1. CaSn2Sb (P4/mmm): r2SCAN+rVV10 interband imaginary permittivity ε″ at 3 eV 8.4, interband imaginary permittivity ε″ at 5 eV 5.3
2. ordered Ba0.5Sr0.5CuSb (P-3m1): r2SCAN+rVV10 interband imaginary permittivity ε″ at 3 eV 8.5, interband imaginary permittivity ε″ at 5 eV 5.7
3. Co2CrGa (Fm-3m): r²SCAN interband imaginary permittivity ε″ at 3 eV 34, interband imaginary permittivity ε″ at 5 eV 6.1
4. CuAsO3 (R-3): r²SCAN interband imaginary permittivity ε″ at 0.5 eV 6.3, interband imaginary permittivity ε″ at 0.75 eV 4.1, interband imaginary permittivity ε″ at 1 eV 3.2, interband imaginary permittivity ε″ at 1.25 eV 2.9, interband imaginary permittivity ε″ at 1.5 eV 3.0, interband imaginary permittivity ε″ at 2 eV 2.7
5. Hf3Pd2PtAl3 (P-6): r²SCAN interband imaginary permittivity ε″ at 0.5 eV 34, interband imaginary permittivity ε″ at 0.75 eV 32, interband imaginary permittivity ε″ at 1 eV 30, interband imaginary permittivity ε″ at 1.25 eV 30, interband imaginary permittivity ε″ at 1.5 eV 30, interband imaginary permittivity ε″ at 2 eV 25
6. CaMg2Au (Cmcm): r²SCAN interband imaginary permittivity ε″ at 0.5 eV 112, interband imaginary permittivity ε″ at 0.75 eV 48, interband imaginary permittivity ε″ at 1 eV 31, interband imaginary permittivity ε″ at 1.25 eV 21, interband imaginary permittivity ε″ at 1.5 eV 15, interband imaginary permittivity ε″ at 2 eV 11
7. Sc3Au9Zn2 (Immm): r²SCAN interband imaginary permittivity ε″ at 0.5 eV 121, interband imaginary permittivity ε″ at 0.75 eV 66, interband imaginary permittivity ε″ at 1 eV 40, interband imaginary permittivity ε″ at 1.25 eV 29, interband imaginary permittivity ε″ at 1.5 eV 21, interband imaginary permittivity ε″ at 2 eV 13
8. Pd8InTe2 (C2/m): r²SCAN interband imaginary permittivity ε″ at 0.5 eV 55, interband imaginary permittivity ε″ at 0.75 eV 38, interband imaginary permittivity ε″ at 1 eV 38, interband imaginary permittivity ε″ at 1.25 eV 38, interband imaginary permittivity ε″ at 1.5 eV 33, interband imaginary permittivity ε″ at 2 eV 21
9. Cu12GaAl3 (P4/mmm): r²SCAN interband imaginary permittivity ε″ at 3 eV 11, interband imaginary permittivity ε″ at 5 eV 7.2
10. Sc4Ni5Al (P4/mmm): r²SCAN interband imaginary permittivity ε″ at 3 eV 12, interband imaginary permittivity ε″ at 5 eV 10
11. Ba2Pd4InGe (P-3m1): r²SCAN interband imaginary permittivity ε″ at 0.5 eV 34, interband imaginary permittivity ε″ at 0.75 eV 13, interband imaginary permittivity ε″ at 1 eV 12, interband imaginary permittivity ε″ at 1.25 eV 12, interband imaginary permittivity ε″ at 1.5 eV 9.2, interband imaginary permittivity ε″ at 2 eV 7.8
12. TiV5Mn4 (P4/mmm): r²SCAN interband imaginary permittivity ε″ at 0.5 eV 68, interband imaginary permittivity ε″ at 0.75 eV 43, interband imaginary permittivity ε″ at 1 eV 24, interband imaginary permittivity ε″ at 1.25 eV 21, interband imaginary permittivity ε″ at 1.5 eV 23, interband imaginary permittivity ε″ at 2 eV 18
13. Cu6TiNbS8 (P-4m2): r²SCAN interband imaginary permittivity ε″ at 0.5 eV 2.0, interband imaginary permittivity ε″ at 0.75 eV 0.35, interband imaginary permittivity ε″ at 1 eV 0.45, interband imaginary permittivity ε″ at 1.25 eV 1.6, interband imaginary permittivity ε″ at 1.5 eV 0.47, interband imaginary permittivity ε″ at 2 eV 0.88
14. Zr2PdZn (P4/mmm): r²SCAN interband imaginary permittivity ε″ at 3 eV 10, interband imaginary permittivity ε″ at 5 eV 8.4
15. Nb2Ni3Ru3 (Pmmm): r²SCAN interband imaginary permittivity ε″ at 3 eV 27, interband imaginary permittivity ε″ at 5 eV 9.4
16. Sc5PdCu4 (P4/mmm): r²SCAN interband imaginary permittivity ε″ at 0.5 eV 64, interband imaginary permittivity ε″ at 0.75 eV 31, interband imaginary permittivity ε″ at 1 eV 16, interband imaginary permittivity ε″ at 1.25 eV 8.1, interband imaginary permittivity ε″ at 1.5 eV 6.4, interband imaginary permittivity ε″ at 2 eV 6.2